First-principles data

| Compound | Symmetry | Functional | Result | measured |
|---|---|---|---|---|
| MgHfIr2 | P4/mmm | r2SCAN | reflectivity (450 nm) 48 %; reflectivity (550 nm) 55 %; reflectivity (633 nm) 56 %; reflectivity (650 nm) 57 % | - |
| InZnRh2 | P4/mmm | r2SCAN | perceptual lightness L* 78; a* value -1; b* value 2; metric chroma C*ab 2 | - |
| AlN2H6I3 | C2/m | r²SCAN shifted to the HSE06 gap with spin–orbit coupling | long-wavelength refractive index 1.95; ε∞ 3.78; RI at 589 nm 2.01; optical birefringence (λ → ∞) 0.195; Δn(589 nm) 0.227; Abbe coefficient 21 | - |
| AgPd3K2 | R-3m | r2SCAN | reflectivity (450 nm) 48 %; reflectivity (550 nm) 51 %; reflectivity (633 nm) 54 %; reflectivity (650 nm) 55 % | - |
| InAuNa2I6 | R3 | r²SCAN+rVV10 | E above hull 55 meV/atom; cohesive energy Ec 2.53 eV per atom; density ρ 5.17 g/cm^3; SOC-corrected formation energy -0.769 eV per atom | - |
| PuNi3-type Ni3Y | - | r2SCAN | G-modulus 59.6 GPa; tensile modulus 157 GPa; Poisson ratio (ν) 0.32; density ρ 7.79 g/cm^3; bulk modulus B 144 GPa; universal anisotropy index A^U 0.21 | - |
| VTl3F6 | R-3m | r²SCAN+U | me* (∥ ab) 22 m0; effective mass of electrons along the crystallographic c axis 18 m0 | - |
| Al2Ba3P4 | Pnma | r²SCAN with spin–orbit coupling | valence-band spin splitting 0.00 meV; spin-splitting coefficient αVB 0.00 eV Å; conduction-band spin splitting 0.00 meV; CB spin-splitting coefficient α 0.00 eV Å | - |
| YLiRbI5 | C2/c | r²SCAN+rVV10 | mean net atomic charge of Rb from Bader analysis 0.85 e; mean net atomic charge of Li from Bader analysis 0.89 e; mean net atomic charge of Y from Bader analysis 1.99 e; mean net atomic charge of I from Bader analysis -0.75 e | - |
| Ba2NiRhZn6 | R-3m | r2SCAN | reflectivity (450 nm) 44 %; reflectivity (550 nm) 46 %; reflectivity (633 nm) 48 %; reflectivity (650 nm) 46 % | - |
| MgGeF6 | P312 | r²SCAN shifted to the HSE06 gap | direct optical absorption onset E_onset at 1 μm⁻¹ 8.70 eV; calculated absorption edge offset above Eg 0.15 eV; direct optical absorption onset E_onset at 10 μm⁻¹ 9.11 eV; direct absorption coefficient at 589 nm 0.00 per μm; η_max of an ideal 0.5 μm thick solar cell (direct transitions only) 0.0 % | - |
| CuAu-ordered CuInS2 | P-4m2 | r2SCAN | Pugh's ratio B/G 2.74; longitudinal speed of sound 4.82 km/s; shear wave velocity 2.39 km/s; mean acoustic wave velocity 2.68 km/s; Debye temp. 289 K; glass limit of κ_lat 0.70 W m⁻¹ K⁻¹ | CuInS2 (I-42d): Debye temperature 264 K (bulk) |